DFT results

| Crystal | Space group | Method | net transport spin polarization along the majority-spin direction [%] | √⟨v_F²⟩ [10⁵ m/s] | Lowest intraband plasma frequency over all polarization directions [eV] | Resistivity–mean free path product [10⁻¹⁶ Ω m²] | (ρλ)_min (best transport axis) [10⁻¹⁶ Ω m²] | Highest ρλ among the transport axes [10⁻¹⁶ Ω m²] |
|---|---|---|---|---|---|---|---|---|
| CsPb2F6 | Fm-3m | r²SCAN+rVV10 | 0.00 | 6.25 | 2.77 | 40.4 | 40.4 | 40.4 |